First-principles data

Task: estimate the SevenNet-l3i5 (machine-learned potential) result for LiTmSe₂ [R3̄m].
Answer: energy of formation -1.69 eV/atom

Q: What does WC give for Au3Cu3Ga2 [Pmmm] (remark: doubtful: it includes the strain energy of another functional's geometry)?
A: The energy of formation is -0.11 eV/atom.